DFT results

- YAu3Ga2 (110) [C2/m, No. 12], 8.5 Å thin film: LDA density of states within about 0.2 eV of the Fermi level 0.482 states/eV per atom